Simulation summary

We ran r2SCAN meta-GGA on Lu2Pd2In (space group P4/mbm) and found that its closest Pd–Pd contact distance is 2.77 Å, its closest Lu–Pd contact distance is 2.80 Å and its closest Pd–In contact distance is 3.00 Å.